Computed values

Calculations on a (10-10)-oriented slab of Y3PtIn3Sn2 (around 13 Å in thickness, indices relative to the ordered structure's axes) with TM yield a density of states N(E) averaged over approximately EF ± 0.2 eV of 0.378 states/eV per atom.
With HSE06, we obtain for the (010) surface of TiMo11 (Cmmm) (13.2 Å film) (remark: doubtful: it includes the strain energy of another functional's geometry) a surface energy γ of 3.22 J/m^2.